DFT results

HSE06 (partly with r²SCAN force constants) + T-matrix and Boltzmann transport gives Co on Ga's site in wurtzite GaN in P63mc (charge -1, 3 unpaired electrons, no free-carrier scattering, 1e20 defects/cm³) (remark: the same calculation in r2SCAN missed its lab check on dopants that give free carriers; the defect's scattering is probably a little low; leaves out scattering by the defect's spin or reorientation) an average rate of phonon scattering by defects at 1 THz of 0.020 ns⁻¹, an average rate of phonon scattering by defects at 1.5 THz of 0.099 ns⁻¹, an average rate of phonon scattering by defects at 2 THz of 0.30 ns⁻¹, an average rate of phonon scattering by defects at 3 THz of 1.5 ns⁻¹, an average rate of phonon scattering by defects at 4 THz of 6.1 ns⁻¹ and an average rate of phonon scattering by defects at 6 THz of 13 ns⁻¹.
CCSD(T) with measured sublimation enthalpies and rev-vdW-DF2's formation energy of the solid gives the reaction TiBr4(g) + 8 SiH3Cl(g) → TiSi2(s) + 2 SiBr2(g) + 4 SiCl2(g) + 12 H2(g) a reaction enthalpy at 298 K of 7.97 eV.
LAK on r²SCAN geometries predicts that an In atom (neighbours O at 2.10, 2.17, 2.17, 2.23, 2.26 and 2.32 Å; nearest metal Zn at 3.03 Å; 4.86 Å from the defect) at an O vacancy (charge +1; the missing O was bonded to 2 In and 1 Zn; nearest metals In at 2.1 Å, In at 2.1 Å, Zn at 2.7 Å, Zn at 3.6 Å and Zn at 3.7 Å) in low-density amorphous InGaZnO4 (5.53 g/cm³) (remark: a learned potential made the glass; it may ionize in a larger cell; this form is never the stable one in HSE06) has a s-projected atomic spin population (PAW sphere) of 0.007 electrons, a p contribution to the atom's net spin in its projector augmented-wave (PAW) sphere of 0.004 electrons and an on-site d spin population (PAW sphere) of 0.001 electrons.
transition-state theory on optB88-vdW//r²SCAN+rVV10 predicts that tricarbonyl(trimethylenemethane)ruthenium adsorbed on a full inhibitor layer of butylphosphonic acid (bound by BuPO3H2 + OH* → PC4H10O3* + H2O; 5.4 per nm²), less one molecule per cell, on a-Al2O3 slab with 7.2 surface OH per nm² (supercell area 1.11 nm², p_gas = 10 Pa) (remark: not checked against measurements; one patch of a glass that a learned potential made; the reference layer relaxed to a lower form; the slab has a lower form; with estimated vibrations) has a log10(equilibrium coverage) of the molecularly adsorbed species at 250 °C, as a fraction of sites and with reactions neglected of -6.7.
ωB97X-D3(BJ) gives gaseous Mo(cod) (name: (1,5-cyclooctadiene)molybdenum) a Mo Hirshfeld charge of 0.51 e, a Hirshfeld charge on the 1,5-cyclooctadiene ligand of -0.51 e, a Hirshfeld spin population on the Mo atom of 1.95 and a Hirshfeld spin population on the 1,5-cyclooctadiene ligand of 0.05.
r²SCAN+rVV10 predicts that Fe on W's site in free-standing monolayer 2H-WSe2 (remark: such values missed their lab check) has an ε(+1/0) − Ev of 0.26 eV, an Ec − ε(+1/0) of 1.45 eV, a position of the +1/0 defect transition level relative to E_vac of -5.09 eV, an ε(0/-1) − Ev of 1.09 eV, an Ec − ε(0/-1) of 0.62 eV and a position of the 0/-1 defect transition level relative to E_vac of -4.26 eV.
rev-vdW-DF2//r²SCAN+rVV10 gives the reaction NH2* + aniline → NHPh* + NH3 on α-cristobalite SiO2(101) with 4.9 NH2 per nm² (1.63 nm² cell) (remark: not checked against measurements; the slab has a lower form; the surface is metastable, as it has a lower form) a reaction energy before product desorption, relative to the separated reactants of -0.60 eV, a ΔE_rxn (separated reactants → separated products) of -0.20 eV and a gaseous product desorption energy of 0.40 eV.
r²SCAN+rVV10 predicts that the reaction GeH3* + H* → GeH2* + H2(g) (elimination from an adsorbed fragment; the group's H leaves with the other site's H, and its Ge atom bonds to that site) at two neighbouring rebonded atoms at a step's foot (Si-GeH3 and Si-H) on otherwise hydrogen-terminated Si(001) 2x1 surface with rebonded SB-type steps (periodic surface cell, 4.73 nm²) has a Ge-Si bond length of the newly formed bond in the product of 2.47 angstrom.